DFT results

| crystal | space group | system | measured | theory | remark | result |
|---|---|---|---|---|---|---|
| Ti₅WCo₄ | P4/mmm, no. 123 | under 2.5 GPa | - | EAM (force field) | - | volume per atom 14.5 A^3/atom |
| V4CoNi3Si4 | Pmm2 | at 4 GPa | - | SevenNet-0 (machine-learned potential) | - | volume per atom 13.4 A^3/atom |
| MnCoZrSi₂ | I4̄m2, no. 119 | - | - | DFT-LDA | doubtful | Hill-averaged shear modulus G_H 89.18 GPa; modulus of elasticity (Hill average) 233.4 GPa; elastic constant C11 289.7 GPa; elastic constant C12 150.3 GPa; elastic constant C13 164.3 GPa; elastic constant C33 292.2 GPa |
| Ru₃Al₂Si | Cmmm, no. 65 | (100) biaxial strain, ε = +3% | - | PBEsol+DMFT | - | maximum long-time d-shell magnetic moment in the paramagnetic phase 0.107 Bohr magnetons; max. instantaneous d moment 1.421 Bohr magnetons; quasiparticle mass enhancement 1.160 |
| Ni₇Au₂ | P6̄2m, no. 189 | - | - | BLYP | - | net magnetic moment μ 0.47 μB/atom |
| C₂F₆Br₅SeTa | Cmc2₁, no. 36 | - | - | HSE06+D3(BJ) | - | calculated min. direct gap 3.176 eV |
| CaSb₂RuO₆ | R3, no. 146 | -3% axial strain in the [0001] direction | - | DFT (PBEsol) | - | a 5.785 Å; c lattice constant 14.14 Å; density ρ 5.844 g/cm^3; mean NN distance 2.047 Å; shortest Ca nearest-neighbour distance 2.193 Å; maximum distance from Ca to its first-shell neighbors 2.391 Å |
| NbCo₂ | P6₃/mmc, no. 194 | (0001) biaxial strain, ε = -0.8% | unstrained NbCo2 (MgCu2 type, Fd-3m): band gap = 0 eV (a metal, no gap) | HISS | - | calculated E_gap 0.00 eV |
| In₃PAs₂ | I4̄m2, no. 119 | - | - | SevenNet-0+D3(BJ) (machine-learned potential) | - | incompressibility 56 GPa |
| Cs₂BaCdAs₂ | C2, no. 5 | - | - | MS1 | doubtful: it includes the strain energy of another functional's geometry | total energy with respect to the P4̄m2-ordered phase -2.250 meV/atom |
| TiPd₂ | I4/mmm, no. 139 | under 10 GPa | - | DFT (PBEsol) | - | volume per atom 14.2 A^3/atom |
| Mo3Pt5 | Pbam | - | - | r²SCAN+D3(BJ) | - | DOS near E_F (about ±0.4 eV) 0.964 states/eV per atom; total-energy difference E − E_P4/mmm 102.9 meV/atom |